CaMg2Cd2 (I4/mmm, tetragonal) by PET-OMat-S (machine-learned potential) -> atomic volume 26.1 Å3/atom
Sc2HfO (P6_3/mmc, hexagonal) by PBEsol+U -> atomic volume 16.6 Å3/atom
ZnInGa (P4/nmm) by HSE06 -> calculated VBM–CBM gap 0.00 eV
Cd3Hg2Zn3S8 (P3m1, trigonal), -1% equibiaxial strain in (0001) by PBEsol -> lowest zone-centre optic mode frequency (negative when imaginary) 17.47 cm-1